[HSE06] AlGa₃P₄ (space group #215), Niᵢ center, an ordered alloy (remark: a lower state may be missing; less sure for a partly filled d or f shell; this method missed its lab check): transition level above valence band (+1/0) = 1.00 eV, transition level below conduction band (+1/0) = 1.29 eV
[PBEsol on HSE06 geometries] monoclinic hafnium dioxide, Te_{O} center, charge +1, spin 1/2, on the O site with 3 Hf at a mean 2.08 Å, about C1 symmetry, nucleus: Hf with 6 O at 2.02 to 2.26 Å and 1 Te at 2.93 Å, 2.93 Å from the atom with the most spin (remark: this charge is never the stable one): net spin on the atom (in its Voronoi cell) = 0.026 electrons
[ωB97M-V/SMD//B3LYP-D4] second transition state in the aqueous cleavage of the Ge-O bond of Ge(OH)3-OSiH3 (a cluster model of SiGe's oxide) by HF2⁻, 1 further explicit water, etchant at 1 mol/L, associative path; at this point: Ge-O breaks and H transfer: Ge-O Wiberg bond order (bond to the leaving group) = 0.36, intrinsic atomic orbital charge on the central Ge = 1.76 e, intrinsic atomic orbital charge on the leaving O = -0.92 e
[r2SCAN] rhodium aluminide (space group #221), Ir_{Rh} center: Bader charge of Ir = -2.81 e, magnetic moment of Ir = 0 μB, relaxation volume = 0.5 Å³, shortest Ir-Al distance = 2.58 Å, shortest Ir-Rh distance = 2.98 Å